Simulation summary

r2SCAN+rVV10 gives AuSn2Bi (space group R3m, No. 160) a mean Au Bader volume of 25.7 Å3, a mean Sn Bader volume of 24.3 Å3 and a mean Bi Bader volume of 33.2 Å3.

r2SCAN+U gives NaCuPtO4 (space group C2/m, No. 12) a mean Na Bader volume of 8.6 Å3, a mean Cu Bader volume of 10.0 Å3, a mean Pt Bader volume of 12.8 Å3 and a mean O Bader volume of 13.3 Å3.

DFT (r2SCAN) predicts that zinc-blende CrN has a mean Cr Bader volume of 9.2 Å3 and a mean N Bader volume of 11.9 Å3.

DFT (r2SCAN) gives SrPtF6 (space group R-3m, No. 166) a mean Sr Bader volume of 16.6 Å3, a mean Pt Bader volume of 12.4 Å3 and a mean F Bader volume of 12.9 Å3.